{"compound": "amorphous SiO2 with 4.1 OH/nm²", "system": "reaction O-H* + SiHCl3 → O-SiHCl2* + HCl, 10 Pa gas pressure, 1.45 nm² cell", "method": "transition-state theory on optB88-vdW//r²SCAN+rVV10", "remark": "not checked against measurements; one patch of a glass that a learned potential made; the reference surface relaxed to a lower form; the slab has a lower form", "Arrhenius activation energy of desorption of the gaseous product (250 °C) [eV]": 0.34, "log10 of the rate constant of desorption of the gaseous product in s⁻¹ (250 °C)": 12.1}